Q: What does MACE-MPA-0 (machine-learned potential) give for Ca<sub>2</sub>Fe<sub>2</sub>Ge<sub>2</sub>N (#12)?
A: The modulus of rigidity (Hill average) is 38.86 GPa, the aggregate Young's modulus Y (VRH) is 96.61 GPa, the ν (Hill average) is 0.243, the aggregate compressional wave velocity V<sub>P</sub> is 4.783 km/s, the aggregate shear-wave velocity V<sub>S</sub> is 2.787 km/s and the θ<sub>D</sub> from elastic constants is 360.4 K.

Task: estimate the SevenNet-0 (machine-learned potential) result for Rb2PdPtO4 (C2) (C2 order).
Answer: modulus of rigidity (Hill average) 11.36 GPa, aggregate Young's modulus Y (VRH) 30.22 GPa, highest zone-center phonon frequency of the computed cell 542.3 1/cm, ΔE vs. Amm2 order 9.690 meV/atom, ν (Hill average) 0.330 and aggregate compressional wave velocity V<sub>P</sub> 3.013 km/s

Q: What does HSE06 hybrid DFT give for NaLiCoS<sub>2</sub> (sodium lithium cobalt sulfide) (#8)?
A: The modulus of rigidity (Hill average) is 25.10 GPa, the aggregate Young's modulus Y (VRH) is 62.95 GPa, the largest on-site spin moment is 2.576 μB, the ν (Hill average) is 0.254, the aggregate compressional wave velocity V<sub>P</sub> is 5.221 km/s and the aggregate shear-wave velocity V<sub>S</sub> is 2.998 km/s.

Task: estimate the r2SCAN meta-GGA result for Sr<sub>2</sub>AuP (strontium gold phosphide) (#160) (at the lattice parameters of Ba<sub>2</sub>AuP).
Answer: modulus of rigidity (Hill average) 8.16 GPa, aggregate Young's modulus Y (VRH) 20.82 GPa, elastic stiffness coefficient c<sub>11</sub> 41.30 GPa, elastic stiffness coefficient c<sub>12</sub> 10.94 GPa and elastic stiffness coefficient c<sub>13</sub> 2.68 GPa